Computed values

| crystal | space group | case | method | remark | highest phonon energy ħω_max [meV] |
|---|---|---|---|---|---|
| FeB-type titanium monosilicide | - | - | DFT-r2SCAN | - | 58 |
| HfCuSn | P63mc | - | PBEsol with spin–orbit coupling | - | 28 |
| cubic boron nitride | - | hole transport | PBEsol on HSE06 bands with spin–orbit coupling | The power factor isn't converged with the carriers' mesh of wavevectors | 161 |
| SnPt2Y | P6_3/mmc, #194 | - | DFT-r2SCAN | - | 24 |
| NiTa4P | P4/mcc, #124 | - | DFT-r2SCAN | - | 47 |
| PdSrSi | P2_13, #198 | - | DFT-r2SCAN | - | 44 |
| Al2Li3 | R-3m, #166 | - | DFT-r2SCAN | - | 50 |
| Bi3Sc4Se | Cmmm, #65 | - | PBEsol with spin–orbit coupling | - | 29 |
| CoGe2 | Cmce | - | DFT-r2SCAN | - | 36 |
| CuBa | P6_3/mmc, #194 | - | DFT-r2SCAN | - | 17 |
| fluorite-type Ga2Pt | - | - | PBEsol with spin–orbit coupling | - | 25 |
| iridium monoboride (IrB) | Cmcm, #63 | - | PBEsol with spin–orbit coupling | - | 90 |